First-principles data

beta-Si3N4, interstitial H neighboring substitutional P on the Si site, charge +1, spin 1/2, about C1 symmetry, nucleus: P with 4 N at 1.65 to 1.66 Å, part of the defect, 3.11 Å from the atom with the most spin by DD-PBE0 on HSE06 geometries (remark: this charge is never the stable one; the isotropic part lacks core polarization) → isotropic ³¹P hyperfine coupling constant 1.84 MHz, axial hyperfine parameter b of phosphorus-31 (with A∥ = a + 2b) 1.56 MHz
InP, In vacancy defect, charge 0, spin 1/2, about Cs symmetry, nucleus: P with 4 In at 2.54 to 2.60 Å, 2.6 Å from the atom with the most spin, mean of 2 alike by PBEsol on HSE06 geometries (remark: a lower, rearranged state exists; the state is in doubt; the isotropic part lacks core polarization; in a test radical the isotropic part was over 25% off the all-electron value) → isotropic ³¹P hyperfine coupling constant 160 MHz, axial hyperfine parameter b of phosphorus-31 (with A∥ = a + 2b) 14.2 MHz
alpha-quartz SiO2, substitutional P on the Si site neighboring substitutional Mg on the Si site, charge 0, spin 1/2, about C1 symmetry, nucleus: P with 4 O at 1.48 to 1.55 Å, part of the defect, 4.16 Å from the atom with the most spin by PBEsol on HSE06 geometries (remark: HSE06, which gave the structure, may spread the hole too far; the isotropic part lacks core polarization; in a test radical the isotropic part was over 25% off the all-electron value) → isotropic ³¹P hyperfine coupling constant -0.41 MHz, axial hyperfine parameter b of phosphorus-31 (with A∥ = a + 2b) 0.32 MHz
4H-SiC in P63mc, hexagonal, interstitial O neighboring substitutional P on the Si site, 4H polytype, charge 0, spin 1/2, on the hexagonal site of Si, about Cs symmetry, nucleus: P with 1 O at 1.59 Å and 3 C at 1.81 to 1.83 Å, part of the defect and with the most spin by r²SCAN on HSE06 geometries (remark: this charge is never the stable one; the isotropic part lacks core polarization) → isotropic ³¹P hyperfine coupling constant 495 MHz, axial hyperfine parameter b of phosphorus-31 (with A∥ = a + 2b) 92.2 MHz
GaP, P vacancy defect, charge 0, spin 1/2, about Cs symmetry, nucleus: P with 4 Ga at 2.35 to 2.37 Å, 2.35 Å from the atom with the most spin, mean of 2 alike by DD-PBE0 on HSE06 geometries (remark: this charge is never the stable one; the isotropic part lacks core polarization) → isotropic ³¹P hyperfine coupling constant 75.1 MHz, axial hyperfine parameter b of phosphorus-31 (with A∥ = a + 2b) 12.0 MHz
alpha-Al2O3 in R-3c, rhombohedral, substitutional P on the Al site, charge +1, spin 1/2, about C3 symmetry, nucleus: P with 3 O at 1.64 Å, part of the defect and with the most spin by PBEsol on HSE06 geometries (remark: this charge is never the stable one; the isotropic part lacks core polarization; in a test radical the isotropic part was over 25% off the all-electron value) → isotropic ³¹P hyperfine coupling constant 5698 MHz, axial hyperfine parameter b of phosphorus-31 (with A∥ = a + 2b) 121 MHz
MgO in Fm-3m, P on O's site, charge 0, spin 1/2, about D3d symmetry, nucleus: P with 6 Mg at 2.31 Å, part of the defect and with the most spin by PBEsol on HSE06 geometries (remark: the isotropic part lacks core polarization; in a test radical the isotropic part was over 25% off the all-electron value) → isotropic ³¹P hyperfine coupling constant 52.3 MHz, axial hyperfine parameter b of phosphorus-31 (with A∥ = a + 2b) 232 MHz
zinc blende Si0.5Ge0.5, interstitial H neighboring substitutional P on the Si site, an ordered alloy, charge +1, spin 1/2, about C3v symmetry, nucleus: P with 1 H at 1.50 Å and 3 Ge at 2.37 to 2.38 Å, part of the defect, 3.35 Å from the atom with the most spin by hybrid DFT (HSE06) (remark: this charge is never the stable one; the isotropic part lacks core polarization) → isotropic ³¹P hyperfine coupling constant 417 MHz, axial hyperfine parameter b of phosphorus-31 (with A∥ = a + 2b) 81.0 MHz
monoclinic HfO2 in P21/c, monoclinic, substitutional P on the Hf site, charge 0, spin 1/2, about C1 symmetry, nucleus: P with 3 O at 1.57 to 1.59 Å, part of the defect and with the most spin by DD-PBE0 on HSE06 geometries (remark: this charge is never the stable one; the isotropic part lacks core polarization) → isotropic ³¹P hyperfine coupling constant 3370 MHz, axial hyperfine parameter b of phosphorus-31 (with A∥ = a + 2b) 189 MHz
sinoite (Si2N2O), substitutional P on the Si site, charge -2, spin 1/2, about C1 symmetry, nucleus: P with 1 O at 1.63 Å and 1 N at 1.76 Å, part of the defect and with the most spin by DD-PBE0 on HSE06 geometries (remark: this charge is never the stable one; the isotropic part lacks core polarization) → isotropic ³¹P hyperfine coupling constant 295 MHz, axial hyperfine parameter b of phosphorus-31 (with A∥ = a + 2b) 305 MHz
GaN, N vacancy defect neighboring substitutional P on the N site, charge 0, spin 1/2, about Cs symmetry, nucleus: P with 4 Ga at 2.21 to 2.26 Å, part of the defect, 3.57 Å from the atom with the most spin by DD-PBE0 on HSE06 geometries (remark: the isotropic part lacks core polarization) → isotropic ³¹P hyperfine coupling constant -18.9 MHz, axial hyperfine parameter b of phosphorus-31 (with A∥ = a + 2b) -1.38 MHz